Relaxed structures from a DFT study of interstitial H at the (11-21) twin boundary in WC-type TaN

They can include metastable forms and reference structures, such as a clean host or a free molecule. Learned potentials proposed many of the starting structures, and made any amorphous part.

A slab (HN88Ta88), relaxed in r2SCAN with the first 20 atoms held:
177
Lattice="5.0862 6.4738 0 -5.0862 6.4738 0 0 0 41.15" pbc="T T F"
N 0.192 1.809 18.744
N -2.351 5.046 18.744
N 2.735 5.046 18.744
N 0.192 8.283 18.744
Ta -1.455 3.15 19.436
Ta -3.998 6.387 19.436
Ta 1.088 6.387 19.436
Ta -1.455 9.624 19.436
N 0.006 4.425 20.268
N -2.537 7.662 20.268
N 2.549 7.662 20.268
N 0.006 10.899 20.268
Ta 1.469 3.154 21.1
Ta -1.074 6.39 21.1
Ta 4.012 6.39 21.1
Ta 1.469 9.627 21.1
N -0.179 1.813 21.79
N -2.722 5.05 21.79
N 2.364 5.05 21.79
N -0.179 8.287 21.79
H 0.232 1.931 6.031
Ta -1.503 3.299 6.512
Ta -4.003 6.477 6.508
Ta 1.086 6.505 6.502
Ta -1.44 9.74 6.499
N 0.134 4.688 7.093
N -2.396 7.923 7.094
N 2.682 7.915 7.107
N 0.133 11.15 7.12
Ta 1.029 2.699 7.664
Ta -1.523 5.93 7.664
Ta 3.563 5.929 7.668
Ta 1.032 9.17 7.665
N 0.206 0.726 8.322
N -2.337 3.967 8.333
N 2.748 3.959 8.318
N 0.213 7.204 8.317
Ta -1.526 1.999 9.005
Ta -4.074 5.235 9.011
Ta 1.015 5.237 9.005
Ta -1.524 8.475 9.004
N 0.193 3.289 9.661
N -2.356 6.528 9.667
N 2.73 6.526 9.668
N 0.186 9.762 9.671
Ta 1.028 1.337 10.314
Ta -1.514 4.573 10.317
Ta 3.57 4.571 10.319
Ta 1.028 7.809 10.318
N 0.183 5.863 10.966
N -2.361 9.099 10.965
N 2.727 9.099 10.966
N 0.183 12.338 10.966
Ta 1.029 3.907 11.621
Ta -1.515 7.144 11.62
Ta 3.571 7.144 11.621
Ta 1.028 10.38 11.622
N 0.18 1.955 12.274
N -2.364 5.192 12.277
N 2.722 5.191 12.278
N 0.179 8.428 12.278
Ta -1.514 3.241 12.931
Ta -4.057 6.479 12.93
Ta 1.029 6.479 12.931
Ta -1.514 9.715 12.931
N 0.182 4.528 13.585
N -2.361 7.765 13.584
N 2.725 7.765 13.585
N 0.182 11.002 13.585
Ta 1.029 2.575 14.24
Ta -1.514 5.812 14.24
Ta 3.572 5.813 14.24
Ta 1.029 9.049 14.24
N 0.182 0.621 14.893
N -2.361 3.858 14.893
N 2.725 3.857 14.893
N 0.182 7.094 14.893
Ta 1.029 5.146 15.549
Ta -1.514 8.383 15.549
Ta 3.572 8.383 15.549
Ta 1.029 11.62 15.549
N 0.186 3.192 16.198
N -2.357 6.429 16.198
N 2.729 6.429 16.198
N 0.186 9.666 16.198
Ta -1.515 4.486 16.855
Ta -4.058 7.723 16.855
Ta 1.028 7.723 16.856
Ta -1.515 10.96 16.856
N 0.192 5.763 17.52
N -2.351 9 17.52
N 2.735 9 17.52
N 0.192 12.237 17.52
Ta 1.038 3.806 18.189
Ta -1.505 7.043 18.189
Ta 3.581 7.043 18.189
Ta 1.038 10.28 18.189
Ta -1.025 3.81 22.346
Ta -3.568 7.047 22.346
Ta 1.518 7.047 22.346
Ta -1.025 10.284 22.346
N -0.179 5.767 23.015
N -2.722 9.004 23.015
N 2.364 9.004 23.015
N -0.179 12.24 23.015
Ta 1.528 4.49 23.68
Ta -1.015 7.727 23.68
Ta 4.071 7.727 23.68
Ta 1.528 10.964 23.68
N -0.173 3.196 24.337
N -2.716 6.433 24.337
N 2.37 6.433 24.337
N -0.173 9.67 24.337
Ta -1.016 5.15 24.987
Ta -3.559 8.387 24.987
Ta 1.527 8.387 24.987
Ta -1.016 11.624 24.987
N -0.169 0.624 25.641
N -2.712 3.861 25.641
N 2.374 3.861 25.641
N -0.169 7.098 25.641
Ta -1.017 2.579 26.296
Ta -3.56 5.816 26.296
Ta 1.526 5.816 26.296
Ta -1.017 9.053 26.296
N -0.169 4.532 26.95
N -2.712 7.769 26.95
N 2.374 7.769 26.95
N -0.169 11.006 26.95
Ta 1.526 3.245 27.605
Ta -1.017 6.482 27.605
Ta 4.069 6.482 27.605
Ta 1.526 9.719 27.605
N -0.168 1.958 28.259
N -2.711 5.195 28.259
N 2.376 5.195 28.259
N -0.168 8.432 28.259
Ta -1.015 3.91 28.914
Ta -3.558 7.147 28.914
Ta 1.529 7.147 28.914
Ta -1.014 10.384 28.914
N -0.167 5.863 29.567
N -2.71 9.1 29.567
N 2.376 9.1 29.567
N -0.167 12.337 29.567
Ta -1.02 1.338 30.22
Ta -3.563 4.575 30.22
Ta 1.523 4.575 30.22
Ta -1.02 7.812 30.22
N -0.174 3.297 30.871
N -2.717 6.534 30.871
N 2.369 6.534 30.871
N -0.174 9.771 30.871
Ta 1.529 2.013 31.535
Ta -1.014 5.25 31.536
Ta 4.072 5.25 31.536
Ta 1.529 8.486 31.535
N -0.181 0.725 32.187
N -2.724 3.962 32.187
N 2.363 3.962 32.187
N -0.181 7.199 32.187
Ta -1.004 2.657 32.864
Ta -3.547 5.894 32.864
Ta 1.539 5.894 32.864
Ta -1.004 9.131 32.864
N -0.122 4.687 33.43
N -2.665 7.924 33.43
N 2.421 7.924 33.43
N -0.122 11.161 33.43
Ta 1.362 3.209 34.163
Ta -1.181 6.446 34.163
Ta 3.905 6.446 34.163
Ta 1.362 9.683 34.163
N -0.159 2.066 34.648
N -2.702 5.303 34.648
N 2.384 5.303 34.648
N -0.159 8.54 34.648

A slab (HN88Ta88, net moment 0.5 μB), relaxed in r2SCAN with the first 20 atoms held:
177
Lattice="5.0862 6.4738 0 -5.0862 6.4738 0 0 0 41.15" pbc="T T F"
N 0.192 1.809 18.744
N -2.351 5.046 18.744
N 2.735 5.046 18.744
N 0.192 8.283 18.744
Ta -1.455 3.15 19.436
Ta -3.998 6.387 19.436
Ta 1.088 6.387 19.436
Ta -1.455 9.624 19.436
N 0.006 4.425 20.268
N -2.537 7.662 20.268
N 2.549 7.662 20.268
N 0.006 10.899 20.268
Ta 1.469 3.154 21.1
Ta -1.074 6.39 21.1
Ta 4.012 6.39 21.1
Ta 1.469 9.627 21.1
N -0.179 1.813 21.79
N -2.722 5.05 21.79
N 2.364 5.05 21.79
N -0.179 8.287 21.79
H -3.766 6.182 4.621
Ta -3.935 6.468 6.403
Ta -1.445 3.257 6.507
Ta 1.109 6.491 6.511
Ta -1.434 9.735 6.497
N 0.125 4.694 7.081
N -2.423 7.924 7.071
N 2.679 7.92 7.091
N 0.132 11.188 7.074
Ta 1.019 2.69 7.665
Ta -1.518 5.927 7.675
Ta 3.569 5.939 7.682
Ta 1.027 9.167 7.669
N 0.186 0.755 8.346
N -2.329 3.97 8.323
N 2.756 3.971 8.319
N 0.215 7.209 8.322
Ta -1.517 2.004 9.014
Ta 1.021 5.238 9.011
Ta -4.065 5.251 8.998
Ta -1.527 8.48 9.001
N 0.192 3.288 9.665
N -2.354 6.523 9.661
N 2.733 6.521 9.668
N 0.191 9.76 9.661
Ta 1.027 1.338 10.315
Ta -1.515 4.573 10.316
Ta 3.574 4.571 10.315
Ta 1.028 7.81 10.316
N 0.184 5.862 10.966
N -2.359 9.099 10.965
N 2.726 9.099 10.968
N 0.182 12.338 10.967
Ta 1.029 3.906 11.622
Ta -1.516 7.144 11.62
Ta 3.571 7.142 11.624
Ta 1.027 10.382 11.617
N 0.18 1.955 12.277
N -2.364 5.192 12.276
N 2.723 5.191 12.277
N 0.179 8.428 12.275
Ta -1.514 3.242 12.931
Ta -4.057 6.479 12.93
Ta 1.029 6.479 12.931
Ta -1.513 9.715 12.931
N 0.182 4.528 13.585
N -2.361 7.765 13.584
N 2.725 7.765 13.586
N 0.182 11.001 13.584
Ta 1.029 2.575 14.24
Ta -1.514 5.813 14.24
Ta 3.572 5.812 14.24
Ta 1.029 9.05 14.239
N 0.182 0.62 14.893
N -2.361 3.858 14.893
N 2.725 3.857 14.893
N 0.182 7.094 14.893
Ta 1.029 5.146 15.549
Ta -1.514 8.383 15.549
Ta 3.572 8.383 15.549
Ta 1.029 11.62 15.549
N 0.186 3.192 16.198
N -2.357 6.429 16.198
N 2.729 6.429 16.198
N 0.186 9.666 16.198
Ta -1.515 4.486 16.856
Ta -4.058 7.723 16.856
Ta 1.028 7.723 16.855
Ta -1.515 10.96 16.856
N 0.192 5.763 17.52
N -2.351 9 17.52
N 2.735 9 17.52
N 0.192 12.237 17.52
Ta 1.038 3.806 18.189
Ta -1.505 7.043 18.189
Ta 3.581 7.043 18.189
Ta 1.038 10.28 18.189
Ta -1.025 3.81 22.346
Ta -3.568 7.047 22.346
Ta 1.519 7.047 22.346
Ta -1.025 10.284 22.346
N -0.179 5.767 23.015
N -2.722 9.004 23.015
N 2.364 9.004 23.015
N -0.179 12.24 23.015
Ta 1.528 4.49 23.68
Ta -1.015 7.727 23.68
Ta 4.071 7.727 23.68
Ta 1.528 10.964 23.68
N -0.173 3.196 24.337
N -2.716 6.433 24.337
N 2.37 6.433 24.337
N -0.173 9.67 24.337
Ta -1.016 5.15 24.987
Ta -3.559 8.387 24.987
Ta 1.527 8.387 24.987
Ta -1.016 11.624 24.987
N -0.169 0.624 25.641
N -2.712 3.861 25.641
N 2.374 3.861 25.641
N -0.169 7.098 25.641
Ta -1.017 2.579 26.296
Ta -3.56 5.816 26.296
Ta 1.526 5.816 26.296
Ta -1.017 9.053 26.296
N -0.169 4.532 26.95
N -2.712 7.769 26.95
N 2.374 7.769 26.95
N -0.169 11.006 26.95
Ta 1.526 3.245 27.605
Ta -1.017 6.482 27.605
Ta 4.069 6.482 27.605
Ta 1.526 9.719 27.605
N -0.168 1.958 28.259
N -2.711 5.195 28.259
N 2.376 5.195 28.259
N -0.168 8.432 28.259
Ta -1.014 3.91 28.914
Ta -3.558 7.147 28.914
Ta 1.529 7.147 28.914
Ta -1.014 10.384 28.914
N -0.167 5.863 29.567
N -2.71 9.1 29.567
N 2.376 9.1 29.567
N -0.167 12.337 29.567
Ta -1.02 1.338 30.22
Ta -3.563 4.575 30.22
Ta 1.523 4.575 30.22
Ta -1.02 7.812 30.22
N -0.174 3.297 30.871
N -2.717 6.534 30.871
N 2.369 6.534 30.871
N -0.174 9.771 30.871
Ta 1.529 2.013 31.535
Ta -1.014 5.25 31.535
Ta 4.072 5.25 31.535
Ta 1.529 8.486 31.535
N -0.181 0.725 32.187
N -2.724 3.962 32.187
N 2.362 3.962 32.187
N -0.181 7.199 32.187
Ta -1.004 2.657 32.864
Ta -3.547 5.894 32.864
Ta 1.539 5.894 32.864
Ta -1.004 9.131 32.864
N -0.122 4.687 33.43
N -2.665 7.924 33.43
N 2.421 7.924 33.43
N -0.122 11.161 33.43
Ta 1.362 3.209 34.163
Ta -1.181 6.446 34.163
Ta 3.905 6.446 34.163
Ta 1.362 9.683 34.163
N -0.159 2.066 34.648
N -2.702 5.303 34.648
N 2.384 5.303 34.648
N -0.159 8.54 34.648

A slab (HN88Ta88, net moment 0.5 μB), relaxed in r2SCAN with the first 20 atoms held:
177
Lattice="5.0862 6.4738 0 -5.0862 6.4738 0 0 0 41.15" pbc="T T F"
N 0.192 1.809 18.744
N -2.351 5.046 18.744
N 2.735 5.046 18.744
N 0.192 8.283 18.744
Ta -1.455 3.15 19.436
Ta -3.998 6.387 19.436
Ta 1.088 6.387 19.436
Ta -1.455 9.624 19.436
N 0.006 4.425 20.268
N -2.537 7.662 20.268
N 2.549 7.662 20.268
N 0.006 10.899 20.268
Ta 1.469 3.154 21.1
Ta -1.074 6.39 21.1
Ta 4.012 6.39 21.1
Ta 1.469 9.627 21.1
N -0.179 1.813 21.79
N -2.722 5.05 21.79
N 2.364 5.05 21.79
N -0.179 8.287 21.79
Ta -1.452 3.263 6.503
Ta -3.995 6.499 6.503
Ta 1.091 6.499 6.503
Ta -1.452 9.736 6.503
N 0.13 4.688 7.097
N -2.413 7.925 7.097
N 2.674 7.925 7.097
N 0.131 11.162 7.097
Ta 1.022 2.698 7.665
Ta -1.521 5.935 7.665
Ta 3.566 5.935 7.665
Ta 1.023 9.172 7.665
N 0.211 0.734 8.32
N -2.332 3.971 8.32
N 2.754 3.971 8.32
N 0.211 7.208 8.32
Ta -1.527 2.002 9.007
Ta -4.07 5.239 9.007
Ta 1.017 5.239 9.007
Ta -1.526 8.476 9.007
N 0.189 3.288 9.667
N -2.354 6.525 9.667
N 2.732 6.525 9.667
N 0.189 9.762 9.667
Ta 1.028 1.336 10.316
Ta -1.515 4.573 10.316
Ta 3.572 4.573 10.316
Ta 1.029 7.81 10.316
N 0.183 5.862 10.966
N -2.36 9.099 10.966
N 2.726 9.099 10.966
N 0.183 12.336 10.966
Ta 1.028 3.907 11.621
Ta -1.515 7.144 11.621
Ta 3.571 7.144 11.621
Ta 1.028 10.38 11.621
N 0.179 1.954 12.277
N -2.364 5.191 12.277
N 2.722 5.191 12.277
N 0.179 8.428 12.277
Ta -1.514 3.242 12.931
Ta -4.057 6.479 12.931
Ta 1.029 6.479 12.931
Ta -1.514 9.715 12.931
N 0.182 4.528 13.585
N -2.361 7.765 13.585
N 2.725 7.765 13.585
N 0.182 11.002 13.585
Ta 1.029 2.575 14.24
Ta -1.514 5.812 14.24
Ta 3.572 5.812 14.24
Ta 1.029 9.049 14.24
N 0.182 0.621 14.893
N -2.361 3.857 14.893
N 2.725 3.857 14.893
N 0.182 7.094 14.893
Ta 1.029 5.146 15.549
Ta -1.514 8.383 15.549
Ta 3.572 8.383 15.549
Ta 1.029 11.62 15.549
N 0.186 3.192 16.198
N -2.357 6.429 16.198
N 2.729 6.429 16.198
N 0.186 9.666 16.198
Ta -1.515 4.486 16.856
Ta -4.058 7.723 16.856
Ta 1.028 7.723 16.856
Ta -1.515 10.96 16.856
N 0.192 5.763 17.52
N -2.351 9 17.52
N 2.735 9 17.52
N 0.192 12.237 17.52
Ta 1.038 3.806 18.189
Ta -1.505 7.043 18.189
Ta 3.581 7.043 18.189
Ta 1.038 10.28 18.189
Ta -1.025 3.81 22.346
Ta -3.568 7.047 22.346
Ta 1.519 7.047 22.346
Ta -1.025 10.284 22.346
N -0.179 5.767 23.015
N -2.722 9.004 23.015
N 2.364 9.004 23.015
N -0.179 12.24 23.015
Ta 1.528 4.49 23.68
Ta -1.015 7.727 23.68
Ta 4.071 7.727 23.68
Ta 1.528 10.964 23.68
N -0.173 3.196 24.337
N -2.716 6.433 24.337
N 2.37 6.433 24.337
N -0.173 9.67 24.337
Ta -1.016 5.15 24.986
Ta -3.559 8.387 24.987
Ta 1.527 8.387 24.987
Ta -1.016 11.624 24.987
N -0.169 0.624 25.642
N -2.712 3.861 25.642
N 2.374 3.861 25.641
N -0.169 7.098 25.641
Ta -1.017 2.579 26.296
Ta -3.56 5.816 26.296
Ta 1.527 5.816 26.296
Ta -1.016 9.053 26.296
N -0.169 4.532 26.949
N -2.712 7.769 26.95
N 2.375 7.769 26.95
N -0.169 11.006 26.95
Ta 1.526 3.245 27.605
Ta -1.016 6.483 27.605
Ta 4.07 6.483 27.606
Ta 1.527 9.719 27.605
N -0.169 1.958 28.261
N -2.71 5.196 28.259
N 2.376 5.196 28.258
N -0.168 8.433 28.259
Ta -1.015 3.91 28.915
Ta -3.558 7.147 28.914
Ta 1.529 7.149 28.915
Ta -1.014 10.385 28.915
N -0.167 5.863 29.565
N -2.712 9.101 29.567
N 2.378 9.101 29.567
N -0.167 12.338 29.569
Ta -1.016 1.341 30.229
Ta -3.562 4.575 30.219
Ta 1.521 4.574 30.215
Ta -1.018 7.814 30.219
N -0.175 3.297 30.877
N -2.715 6.534 30.869
N 2.368 6.533 30.87
N -0.174 9.774 30.869
Ta 1.531 2.006 31.535
Ta -1.014 5.249 31.535
Ta 4.078 5.249 31.534
Ta 1.534 8.489 31.538
N -0.175 0.726 32.218
N -2.716 3.954 32.186
N 2.347 3.955 32.183
N -0.181 7.197 32.18
Ta 1.525 5.905 32.849
Ta -1.011 2.674 32.864
Ta -3.536 5.894 32.872
Ta -1.01 9.136 32.871
N -0.128 4.683 33.442
N -2.664 7.913 33.422
N 2.428 7.909 33.441
N -0.121 11.161 33.43
Ta 1.495 3.319 34.111
Ta 3.905 6.409 34.149
Ta 1.375 9.683 34.15
Ta -1.165 6.487 34.153
N 2.398 5.223 34.633
N -2.7 5.32 34.646
N -0.144 1.994 34.725
N -0.148 8.509 34.652
H -0.633 2.412 35.523

A slab (HN88Ta88), relaxed in r2SCAN with the first 20 atoms held:
177
Lattice="5.0862 6.4738 0 -5.0862 6.4738 0 0 0 41.15" pbc="T T F"
N 0.192 1.809 18.744
N -2.351 5.046 18.744
N 2.735 5.046 18.744
N 0.192 8.283 18.744
Ta -1.455 3.15 19.436
Ta -3.998 6.387 19.436
Ta 1.088 6.387 19.436
Ta -1.455 9.624 19.436
N 0.006 4.425 20.268
N -2.537 7.662 20.268
N 2.549 7.662 20.268
N 0.006 10.899 20.268
Ta 1.469 3.154 21.1
Ta -1.074 6.39 21.1
Ta 4.012 6.39 21.1
Ta 1.469 9.627 21.1
N -0.179 1.813 21.79
N -2.722 5.05 21.79
N 2.364 5.05 21.79
N -0.179 8.287 21.79
H 1.795 3.3 5.922
Ta -1.488 3.286 6.514
Ta -3.967 6.476 6.507
Ta 1.051 6.526 6.511
Ta -1.467 9.792 6.481
N 0.123 4.691 7.111
N -2.406 7.893 7.146
N 2.675 7.929 7.096
N 0.126 11.151 7.1
Ta 1.03 2.699 7.627
Ta -1.525 5.929 7.676
Ta 3.565 5.946 7.662
Ta 1.028 9.164 7.683
N 0.212 0.736 8.31
N -2.337 3.97 8.332
N 2.761 3.972 8.314
N 0.208 7.213 8.33
Ta -1.524 2.002 9.006
Ta -4.076 5.239 9.012
Ta 1.018 5.239 9.004
Ta -1.528 8.475 9.004
N 0.19 3.288 9.655
N -2.355 6.529 9.677
N 2.728 6.526 9.665
N 0.187 9.76 9.666
Ta 1.027 1.336 10.314
Ta -1.514 4.571 10.32
Ta 3.57 4.574 10.313
Ta 1.027 7.809 10.321
N 0.184 5.861 10.967
N -2.362 9.099 10.962
N 2.725 9.099 10.968
N 0.18 12.336 10.967
Ta 1.028 3.905 11.618
Ta -1.516 7.144 11.623
Ta 3.572 7.144 11.62
Ta 1.028 10.38 11.622
N 0.179 1.954 12.276
N -2.365 5.191 12.279
N 2.722 5.191 12.275
N 0.179 8.428 12.278
Ta -1.514 3.241 12.931
Ta -4.058 6.479 12.931
Ta 1.029 6.478 12.931
Ta -1.515 9.716 12.93
N 0.182 4.527 13.584
N -2.362 7.765 13.585
N 2.725 7.764 13.585
N 0.181 11.002 13.585
Ta 1.029 2.576 14.239
Ta -1.514 5.812 14.241
Ta 3.572 5.812 14.24
Ta 1.029 9.049 14.24
N 0.182 0.62 14.893
N -2.361 3.857 14.894
N 2.725 3.857 14.893
N 0.182 7.094 14.893
Ta 1.029 5.146 15.549
Ta -1.514 8.383 15.549
Ta 3.572 8.383 15.549
Ta 1.029 11.62 15.549
N 0.186 3.192 16.198
N -2.358 6.429 16.198
N 2.729 6.429 16.198
N 0.186 9.666 16.198
Ta -1.515 4.486 16.856
Ta -4.058 7.723 16.855
Ta 1.028 7.723 16.856
Ta -1.515 10.96 16.856
N 0.192 5.763 17.52
N -2.351 9 17.52
N 2.735 9 17.52
N 0.192 12.237 17.52
Ta 1.038 3.806 18.189
Ta -1.505 7.043 18.189
Ta 3.581 7.043 18.189
Ta 1.038 10.28 18.189
Ta -1.025 3.81 22.346
Ta -3.568 7.047 22.346
Ta 1.518 7.047 22.346
Ta -1.025 10.284 22.346
N -0.179 5.767 23.015
N -2.722 9.004 23.015
N 2.364 9.004 23.015
N -0.179 12.241 23.015
Ta 1.528 4.49 23.68
Ta -1.015 7.727 23.68
Ta 4.071 7.727 23.68
Ta 1.528 10.964 23.68
N -0.173 3.196 24.337
N -2.716 6.433 24.337
N 2.37 6.433 24.337
N -0.173 9.67 24.337
Ta -1.016 5.15 24.987
Ta -3.559 8.387 24.987
Ta 1.527 8.387 24.987
Ta -1.016 11.624 24.987
N -0.169 0.624 25.641
N -2.712 3.861 25.641
N 2.374 3.861 25.641
N -0.169 7.098 25.641
Ta -1.017 2.579 26.296
Ta -3.56 5.816 26.296
Ta 1.526 5.816 26.296
Ta -1.017 9.053 26.296
N -0.169 4.532 26.95
N -2.712 7.769 26.95
N 2.374 7.769 26.95
N -0.169 11.006 26.95
Ta 1.526 3.245 27.605
Ta -1.017 6.482 27.605
Ta 4.069 6.482 27.605
Ta 1.526 9.719 27.605
N -0.168 1.958 28.259
N -2.711 5.196 28.259
N 2.376 5.196 28.259
N -0.168 8.432 28.259
Ta -1.014 3.91 28.914
Ta -3.558 7.147 28.914
Ta 1.528 7.147 28.914
Ta -1.015 10.384 28.914
N -0.167 5.863 29.567
N -2.71 9.1 29.567
N 2.376 9.1 29.567
N -0.167 12.337 29.567
Ta -1.02 1.338 30.22
Ta -3.563 4.575 30.22
Ta 1.523 4.575 30.22
Ta -1.02 7.812 30.22
N -0.174 3.297 30.871
N -2.717 6.534 30.871
N 2.369 6.534 30.871
N -0.174 9.771 30.871
Ta 1.529 2.013 31.535
Ta -1.014 5.25 31.536
Ta 4.072 5.25 31.535
Ta 1.529 8.486 31.535
N -0.181 0.725 32.187
N -2.724 3.962 32.187
N 2.362 3.962 32.187
N -0.181 7.199 32.187
Ta -1.004 2.657 32.864
Ta -3.547 5.894 32.864
Ta 1.539 5.894 32.864
Ta -1.004 9.131 32.864
N -0.122 4.687 33.43
N -2.665 7.924 33.43
N 2.421 7.924 33.43
N -0.122 11.161 33.43
Ta 1.362 3.209 34.163
Ta -1.181 6.446 34.163
Ta 3.905 6.446 34.163
Ta 1.362 9.683 34.163
N -0.159 2.066 34.648
N -2.702 5.303 34.648
N 2.384 5.303 34.648
N -0.159 8.54 34.648
